TiPtPd2Si4 in Pm by DFT-PBEsol -> mean distance from the Pd site to its 6 nearest neighbours 2.538 Å
PdWS2Se2 in Cm by rVV10 -> mean distance from the Pd site to its 6 nearest neighbours 2.576 Å
ZrPdGeSi in Pm by DFT-PBEsol -> mean distance from the Pd site to its 6 nearest neighbours 2.565 Å